Computed values

SiO2/GaN stack with interfaces on the polar GaN faces, Si atom (bonded to 4 O at 1.57 to 2.04 Å; 4.3 Å from the defect's centre; 2.5 Å into the amorphous SiO2 from the interface at the Ga face (0001) of GaN) at an O vacancy with added H (charge +3; 1.6 Å into the amorphous SiO2 from the interface at the Ga face (0001) of GaN) in a stack
functional: PBEsol ΔSCF on HSE06 geometries
remark: atoms' shifts narrowly missed their lab check; one small model of the interface; atoms move off their sites; the passivant doesn't stay bonded at the defect; a final state kept from drawing electrons into an empty level; the frozen core made Si's shifts 12% too large in test molecules
ΔEB(Si 2p) referenced to the average line position inside the a-SiO2 layer without the defect: 1.63 eV
initial-state (IS) core-level shift ΔEIS of Si 2p, with the mean binding energy inside the defect-free amorphous SiO2 taken as zero: 2.08 eV
final-state contribution to the Si 2p core-level shift relative to the mean line inside defect-free amorphous SiO2: -0.45 eV

Si3N4/GaN stack with interfaces on the polar GaN faces, Si atom (bonded to 3 N at 1.73 to 1.77 Å and 1 Si at 2.63 Å; 1.3 Å from the defect's centre; 3.3 Å into the amorphous Si3N4 from the interface at the N face (000-1) of GaN) at an N vacancy (charge -1; 4.0 Å into the amorphous Si3N4 from the interface at the N face (000-1) of GaN) in a stack
functional: r2SCAN ΔSCF on HSE06 geometries
remark: atoms' shifts narrowly missed their lab check; one small model of the interface; a bond of the stack has broken; the frozen core made Si's shifts 12% too large in test molecules
Si 2p core-level shift (CLS) referenced to the same atom in the defect-free cell: -0.66 eV